{"compound": "the gas-phase dissociative electron attachment e⁻ + MgMe2 → MgMe + CH3⁻", "method": "CCSD(T)//ωB97X-D3(BJ)", "remark": "not checked against measurements", "thermochemical threshold Eth(0 K) [eV]": 2.70}
{"compound": "β-silicon nitride", "system": "v_Si, charge -1, spin 1/2, about C1 symmetry, nucleus: N with 2 Si at 1.63 Å, 3.18 Å from the atom with the most spin", "method": "HSE", "¹⁴N HFC principal value Aii (lowest in magnitude) [MHz]": 4.89, "¹⁴N principal hyperfine coupling constant (middle by magnitude) [MHz]": 4.95, "principal ¹⁴N hyperfine coupling constant of largest magnitude [MHz]": 9.06, "core-polarization contribution to the ¹⁴N isotropic hyperfine coupling constant [MHz]": -1.18}
{"compound": "fluorine-doped silicate glass (SiOF) with 7 at% F (Si36F8O68 supercell)", "system": "reaction Si-F + HBr → Si-Br + HF of one molecule with one Si-F bond, at one 1.58 Å bond picked as typical, with the attacked Si bonded to F at 1.58, O at 1.60, O at 1.60 and O at 1.63 Å, and the leaving F to 1 Si, at the transition state", "method": "r²SCAN+rVV10", "remark": "the glass is a bond-switching model", "partial-Hessian imaginary frequency (remaining host atoms fixed) [cm⁻¹]": 317, "distance between the attacked Si and the leaving F [Å]": 1.83, "distance between the attacked Si and the Br of the molecule [Å]": 2.65, "distance d(Br–H) between the molecule's Br and the H being transferred [Å]": 1.69, "distance between the leaving-group fluorine and the transferring hydrogen [Å]": 1.15}
{"compound": "gaseous SiMeBr3", "system": "name: tribromo(methyl)silane", "method": "ωB97M-V//ωB97X-D3(BJ)", "remark": "not checked against measurements", "VIE [eV]": 10.55, "ionization energy (adiabatic) [eV]": 10.03, "adiabatic electron affinity (EA_a) [eV]": 0.73, "first VDE of the corresponding monoanion [eV]": 2.55}
{"compound": "RP Sr3Ti2O7", "system": "(001) film at +1% biaxial strain, space group I4/mmm, the ideal Ruddlesden-Popper cell's axes a ≤ b, single domain at 0 K and fixed strain", "method": "LDA", "remark": "the same calculation in r2SCAN+rVV10 missed its lab check; functionals disagree on whether it's polar; its symmetry isn't settled", "smallest eigenvalue of the static dielectric tensor": 25.0, "median eigenvalue of the static permittivity tensor εs": 384, "highest principal value of the static permittivity tensor": 421}
{"compound": "a-In–Ga–Zn–O with cation ratio In:Ga:Zn = 1:2:1", "system": "Zn atom (bonded to 4 O; 3.10 Å from the defect) at an O vacancy holding one H (charge -1; as H on metal; the missing O was bonded to 1 In, 1 Ga and 1 Zn; nearest metals Ga at 1.7 Å, In at 2.1 Å, Zn at 2.5 Å, Ga at 2.9 Å and Ga at 3.1 Å)", "method": "r²SCAN", "remark": "such values missed their lab check; a learned potential made the glass; it may ionize in a larger cell; metals trap two of the electrons, and in HSE06 such forms are almost never as stable as charge +1; the sign means little, as η is near 1", "nuclear quadrupole coupling constant C_Q of ⁶⁷Zn [MHz]": -18.7, "ηQ": 0.93}
{"compound": "hydrogenated amorphous silicon carbide (SiC:H) with 42% H (modelled as Si40C44H60)", "system": "reaction Si-CH3 + NH3 → Si-NH2 + CH4 of one molecule with one Si-CH3 bond, at one 1.85 Å bond picked for a low transition state, with the attacked Si bonded to 4 C, and the leaving C to 3 H and 1 Si at angles of 105°, 111° and 116° to the bond", "method": "r²SCAN+rVV10", "remark": "the glass is a bond-switching model", "zero-point energy correction to the pre-reaction complex energy (relative to the free gas and the empty glass) [eV]": 0.07, "ΔE_ZPE at the TS (vs. free gas + empty glass) [eV]": -0.02, "zero-point contribution to the reaction energy (referenced to the isolated molecule and the empty glass, by-product in the gas phase) [eV]": -0.03}
{"compound": "gas-phase dissociation Mo(NtBu)Br → Mo(NtBu) + Br", "method": "r²SCAN-D4//ωB97X-D3(BJ)", "remark": "not checked against measurements; a ground state's spin is unsure", "D_0 [eV]": 4.87}
{"compound": "dried a-SiO2 with strained, exposed Si atoms and 1.4 free OH groups per nm²", "system": "C atom (bonded to 2 H, C and N; one of 2 alike) of intact adsorbed trimethyl(pyrrolidino)silane, coverage 0.69 per nm²", "method": "PBEsol ΔSCF on r²SCAN+rVV10 geometries", "remark": "its lab check passed, but had no case like this; one small patch, and a learned potential made the glass; the surface is metastable, as it has a lower form", "C 1s core-level binding energy (CLBE, from the surface's pre-adsorption vacuum level, aligned to one measured peak) [eV]": 291.78}
{"compound": "isolated Ru adatom on the bare GaN(10-10) surface", "method": "r²SCAN+rVV10", "remark": "this method missed its lab check on barriers", "lowest hopping diffusion barrier [eV]": 0.178, "hopping barrier in the direction with the second-lowest diffusion barrier [eV]": 1.035}
{"compound": "amorphous TiO2 with 4.1 OH per nm²", "system": "reaction O-H* + Hf(OtBu)4 → O-Hf(OtBu)3* + tBuOH (Hf(OtBu)4 = tetrakis(tert-butoxo)hafnium), 1.46 nm² cell, gas at 10 Pa", "method": "transition-state theory on optB88-vdW//r²SCAN+rVV10", "remark": "not checked against measurements; an upper limit; one patch of a glass that a learned potential made; the path is probably at a poor site", "kB T² d ln k_des/dT for the gaseous product at 250 °C [eV]": 0.82, "log10 of the rate coefficient for desorption of the gaseous product in s⁻¹ at 250 °C": 10.7}
{"compound": "the gas-phase reaction AuMe(NH3) → AuMe + NH3", "method": "PBE0-D3(BJ)", "r(Au-N), leaving ligand, reactant geometry [Å]": 2.151, "total Wiberg-Mayer bond index to the leaving ligand": 0.28, "reciprocal of the compliance constant of the bond that breaks [N/m]": 136, "q_Bader(leaving ligand) in the reactant [e]": 0.17, "De (frozen fragment geometries) [kJ mol⁻¹]": 131}
{"compound": "CaTiO3 (perovskite, 8 f.u. cell, 2 La in place of Ca, 2 Sc in place of Ti)", "system": "one quasi-random cell, stress-free, space group P1", "method": "r²SCAN+rVV10", "remark": "not checked against measurements", "O contribution to the valence band maximum": 0.95, "fractional contribution of titanium to the conduction band edge": 0.93, "fractional contribution of oxygen to the conduction band edge": 0.05}
{"compound": "gaseous MoO2(NH2)Br", "method": "ωB97X-D3(BJ)", "dipole moment [D]": 3.85}
{"compound": "borophosphosilicate glass with three B and two P to 14 Si (modelled as Si28B6P4O75)", "system": "one Ar atom, at one cell's bottleneck, in a ring of 5 Si, 1 B, 1 P and 7 O atoms, centred 2.24 Å from the nearest atom of the undisturbed glass, closest contact Ar to B 2.65 Å, at the transition state", "method": "r²SCAN+rVV10", "remark": "the glass is a bond-switching model", "harmonic vibrational frequency of the guest's highest mode with the glass atoms frozen [cm⁻¹]": 240, "2nd highest harmonic normal-mode frequency of the gas species with the glass network fixed [cm⁻¹]": 160}
{"compound": "MoOCl4* + Si* → MoOCl3* + SiCl* on Mo(110) (10.7 Si/nm² precoverage)", "system": "1.12 nm² cell", "method": "harmonic transition-state theory on RPBE//rev-vdW-DF2", "remark": "the surface itself rearranges; an adsorbed state may be short-lived; it may split as it lands; a ligand has nearly left the adsorbed molecule; only an estimate, as no saddle converged; may be too fast, as any rise to the separated fragments isn't counted", "log10 of the forward rate constant in s⁻¹ at 200 °C, per site at unit coverages": 5.8, "log10 of the forward rate constant in s⁻¹ at 300 °C, per site at unit coverages": 6.9, "log10 of the forward rate constant in s⁻¹ at 400 °C, per site at unit coverages": 7.7}
{"compound": "bimolecular gas-phase abstraction step H + RuCl4 → RuCl3 + HCl", "method": "ωB97M-V//ωB97X-D3(BJ)", "remark": "this method missed its lab check on activation energies; a ground state's spin is unsure; a far lower saddle may exist", "activation enthalpy at 298 K relative to the separated reactants on the doublet surface [kJ mol⁻¹]": -117.5}
{"compound": "Si (Fd-3m) with Al on 0.781% of the Si sites (3.9×10²⁰ cm⁻³)", "system": "periodic array of neutral dopants, at the undoped r2SCAN lattice, no spin-orbit coupling", "method": "TASK on r²SCAN geometries", "remark": "not checked against measurements", "depth of the Fermi level below the VBM [eV]": 0.179, "EC − EF [eV]": 1.148}
{"compound": "gas-phase unimolecular decomposition of the ZrCl(OH) cation to Zr(OH) + Cl⁺", "method": "ωB97M-V//ωB97X-D3(BJ)", "remark": "not checked against measurements", "dissociation energy (T = 0 K) [eV]": 11.47}
{"compound": "As dangling bond (backed by one Al, one Ga and one In) near the interface of Al2O3 on As-terminated In0.5Ga0.5As(001)", "system": "1.1 Å into the In0.5Ga0.5As from interface 1, the upper As-terminated (001) face of In0.5Ga0.5As against Al2O3, total charge 0, reaction: among the atoms of As• + HF, a step that breaks F-H and forms As-H", "method": "LC-ωPBE", "remark": "one path at one site in one model; not checked against measurements", "initial-state energy relative to the isolated neutral dangling bond and gas-phase HF [eV]": 0.09, "EFS relative to neutral DB + HF(g) [eV]": -0.86, "reaction energy from isolated reactants to isolated products [eV]": 0.84}
{"compound": "reaction Ru(hfac)2(CO)* → Ru(hfac)(CO)* + hfac* on Ru(0001)", "system": "hfac: hexafluoroacetylacetonate", "method": "harmonic transition-state theory on optB88-vdW//rev-vdW-DF2", "remark": "the same calculation in rev-vdW-DF2 missed its lab check on barriers; the saddle has no imaginary mode on a rigid slab", "log10 of the forward rate constant in s⁻¹ at 200 °C": 3.0, "log10 of the forward rate constant in s⁻¹ at 300 °C": 4.9, "log10 of the forward rate constant in s⁻¹ at 400 °C": 6.1, "log10 of the site-normalized backward rate constant in s⁻¹ at unit coverages, 300 °C": 4.3}
{"compound": "L10 PdCd", "system": "r2SCAN structure", "method": "HSE06 + Boltzmann transport with a constant relaxation time", "remark": "the same calculation in r2SCAN missed its lab check on Hall coefficients for a constant mean free path; the mean Hall coefficient's sign depends on the scattering that is assumed", "initial slope dρ_H/dB of the ordinary Hall resistivity for B ∥ a at 295 K (negative if electron-like) [×10⁻¹⁰ m³/C]": -0.493, "295 K low-field ordinary Hall coefficient (B along c, electrons negative, holes positive) [×10⁻¹⁰ m³/C]": 0.969, "ordinary RH at 295 K (low-field limit, directional average, negative if electron-like) [×10⁻¹⁰ m³/C]": -0.006}
{"compound": "gas-phase reaction WF6(NH2Me) → WF6 + MeNH2", "method": "ωB97M(2)//PBE0-D3(BJ)", "remark": "this method missed its lab check", "ΔH_diss(298 K) of the bond [kJ mol⁻¹]": 63.5}
{"compound": "bare MgO(100)", "system": "reaction Mg* + B(CH3)3(g) → [1 B in Mg's place, with 1 CH3 adsorbed]* + Mg(CH3)2(g) at a top Mg atom (originally bonded to 5 O), 1.41 nm² cell", "method": "r²SCAN+rVV10", "remark": "not checked against measurements", "reaction energy for the conversion step [eV]": 4.38}